At the DFT-r2SCAN level, an N dangling bond (backed by two Si) with added H near the interface of Si3N4 on Si(001) (4.4 Å into the amorphous Si3N4 from interface 1) (remark: one site in one model; a lower structure may be missing; not checked against measurements) shows a binding energy (positive if bound) relative to interstitial H 4.3 Å into the amorphous Si3N4 (Fermi level at the VBM of Si) of 1.61 eV, a binding energy (positive if bound) relative to interstitial H 4.3 Å into the amorphous Si3N4 (Fermi level at mid-gap of Si) of 1.61 eV and a binding energy (positive if bound) relative to interstitial H 4.3 Å into the amorphous Si3N4 (Fermi level at the CBM of Si) of 1.61 eV.